PBE run on Ga2NP (P3m1) finished: ρ = 4.744 g/cm^3, mean nearest-neighbour distance = 2.090 Å, a = 3.555 Å, unit cell dimension c = 5.899 Å, mean first-shell distance at the Ga site = 2.148 Å
PBEsol run on TiZrO4 (P-4m2) finished: ρ = 5.426 g/cm^3, mean nearest-neighbour distance = 1.981 Å, a = 3.476 Å, unit cell dimension c = 5.143 Å, mean bond length between the Ti site and its 4 nearest neighbours = 1.951 Å [lab value: TiZrO4 (orthorhombic, Pbcn): density 5.15 g/cm³ (theoretical density from unit cell)]